Crystal; Symmetry; Case; Method; Remark; Result
Ti2VO5; C2/c; neutral O vacancy (next to 3 Ti and 1 V), 32-atom cell; GGA-PBEsol; doubtful: it relaxed to a cell whose proportions differ from the given one's by over 8%; "net spin moment of the cell 9.755 μB; largest spin moment on one atom 1.609 μB"
Ga5Al3As7Sb; Pm, no. 6; neutral As vacancy defect (VAs) (site 4 of 7), 32-atom host supercell; DFT-LDA; doubtful; "net spin moment of the cell 0.000 μB; largest spin moment on one atom 0.000 μB"
In3Ga2N5; R3m, no. 160; neutral native N interstitial (N_i), 30-atom host supercell; TPSSh; doubtful: the moment doesn't fit the electron count, so bands are partly filled on this k-mesh; "net spin moment of the cell 1.5 μB; largest spin moment on one atom 0.488 μB"
Y2CI2; P-3m1; neutral C vacancy, 45-atom cell; r2SCAN+D3(BJ); doubtful; "net spin moment of the cell 0.499 μB; largest spin moment on one atom 0.015 μB"
SnSi6; C2/m, no. 12; neutral Sn vacancy defect (VSn), 42-atom host supercell; DFT-LDA; doubtful: the moment doesn't fit the electron count, so bands are partly filled on this k-mesh; "net spin moment of the cell 1.172 μB; largest spin moment on one atom 0.126 μB"
La2NiGeO6; C2/m, no. 12; neutral La vacancy defect (VLa), 30-atom host supercell; GGA-PBEsol; not the ground state; "net spin moment of the cell 3 μB; largest spin moment on one atom 0.816 μB"
I; C2; Te substituting for I (site 3 of 4), 1 in 24; r2SCAN+D3(BJ); -; "net spin moment of the cell 1 μB; largest spin moment on one atom 0.454 μB"
wurtzite boron nitride; -; Cl at the N position (ClN), doped with 4.17% chlorine; BLYP+D3; doubtful: the moment doesn't fit the electron count, so bands are partly filled on this k-mesh; "net spin moment of the cell 1.506 μB; largest spin moment on one atom 0.327 μB"
Ni5Si; Cmmm, no. 65; neutral Ni vacancy defect (VNi) (site 3 of 3), 36-atom host supercell; GGA-PBEsol; doubtful; net spin moment of the cell 3.277 μB
silicon disulfide; -; Ga at the Si position (GaSi) in a sheet, doped with 6.25% gallium; r²SCAN; doubtful; net spin moment of the cell 1 μB
kaliochalcite (KH3Cu2S2O10); -; neutral Cu vacancy defect (VCu), 36-atom host supercell; r2SCAN+D4; -; "net spin moment of the cell 1 μB; largest spin moment on one atom 0.684 μB"
MgGd3AlS7; P63; neutral S vacancy (site 1 of 3), 24-atom cell; r²SCAN; -; "net spin moment of the cell 42 μB; largest spin moment on one atom 7.012 μB"
NbVO5; Pnma, no. 62; Sc at the Nb position (Sc_Nb), site fraction 1/4; DD-PBE0; -; "net spin moment of the cell 2 μB; largest spin moment on one atom 0.503 μB"
magnesium boron nitride; P4/mmm, no. 123; Mn at the B position (MnB), site fraction 1/8; PBEsol+SOC; doubtful; "net spin moment of the cell 0.499 μB; largest spin moment on one atom 1.207 μB; largest orbital moment on one atom, in size 0.090 μB"
Rb3PdF5; P4/mbm; O substituting for F (next to 4 Rb), 1 in 20; r²SCAN; -; "net spin moment of the cell 1 μB; largest spin moment on one atom 0.968 μB"
scheelite-type ScVO4; I41/a; Na substituting for Sc, 1 in 4; GGA-PBEsol; -; "net spin moment of the cell 2 μB; largest spin moment on one atom 0.243 μB"